First-principles data

1. HfMoSi4 (space group P4/mmm), neutral vacant silicon site (9-fold site), pure-element reservoirs, 24-atom supercell: DFT-LDA (remark: doubtful: it includes the strain energy of another functional's geometry) formation energy 2.45 eV
2. MgAl2Se4 (space group I-42m), Te substituting for Se, 1 in 20: r2SCAN meta-GGA substitution energy 0.92 eV
3. BaPdTe (space group I4_1md): r2SCAN meta-GGA hole mass (harmonic mean over directions) 0.266 m_e
4. Sc6GaN7 (space group C2/m), sulfur replacing nitrogen (site 4 of 4), on 1 of 21 sublattice sites: r2SCAN meta-GGA lattice constant a 10.53 Å, lattice constant b 3.185 Å, lattice constant c 9.568 Å, mean distance from the doped site to its 6 nearest neighbours 2.425 Å, change in volume per atom 2.518 %